Calculations on the surface reaction SiF2_ads → SiF_ads + F_ads on single-crystal Ru(0001) with optB88-vdW//rev-vdW-DF2 (remark: not checked against measurements) yield a reaction energy relative to isolated adsorbed species, without coadsorbate interactions of 0.61 eV.
With RPBE//rev-vdW-DF2, we obtain for the step in which adsorbed SiH4 and adsorbed F react to give adsorbed SiH3 and adsorbed HF on Mo(111) (remark: not checked against measurements) a reaction energy relative to isolated adsorbed species, without coadsorbate interactions of -0.14 eV.